| Crystal | System | Functional | Remark | Segregation energy at the most favourable site relative to the corresponding bulk CuAl2 site, negative if bound [eV] |
|---|---|---|---|---|
| S on the Al site at the (101)[010] symmetric tilt grain boundary of θ-CuAl2 | areal solute density 1.08 atoms/nm² | PBEsol | not checked against measurements; a lower structure of the clean boundary exists | -0.41 |